Calculated properties

ZnCuRh2 (Cm); r²SCAN; unscreened plasma energy of free electrons 4.16 eV; least unscreened plasma energy over polarisations 3.65 eV; plasmonic quality −ε1/ε2 at 633 nm 0.10; sunlight absorbed by an opaque piece 34 %; daylight through a 10 nm film 16 %; width of hyperbolic range 0.00 eV